Au2AgGa2 (P-3m1); PET-OMat-S (machine-learned potential) (remark: without LO-TO splitting); ω_max(Γ): 175 cm-1
LaYTa2O8 (P2), -1.2% biaxial strain in the (001) plane; r2SCAN meta-GGA (remark: without LO-TO splitting); ω_max(Γ): 814 cm-1
K3AuO2 (Ibam), in the K3AgO2 lattice; HSE06 hybrid DFT (remark: without LO-TO splitting); ω_max(Γ): 494 cm-1
KZnSb (P4/nmm); PET-OMAD-S (machine-learned potential) (remark: without LO-TO splitting); ω_max(Γ): 173 cm-1